non-crystalline In–Ga–Zn oxide with [In]:[Ga]:[Zn] = 4:1:1, O atom (bonded to 4 In at 2.15 to 2.47 Å), undefected host, quenched structure no. 6 | r2SCAN with semicore states (remark: such values missed their lab check; a learned potential made the glass) | ¹⁷O quadrupole coupling C_Q (eQV_zz/h): -2.11 MHz